First-principles data

formula & space group & system & method & result & measured \\
\hline
strontiofluorite (strontium fluoride) & - & (311) facet, d$_{slab}$ = 10.6 Å & WC & ionization potential (IP) 6.50 eV & SrF2 (Fm-3m): ionisation energy 10.96 eV (printed as work function, counted from valence band top) \\
TiZnTe4 & P2/m & - & PBEsol & calculated VBM–CBM gap 0.00 eV & - \\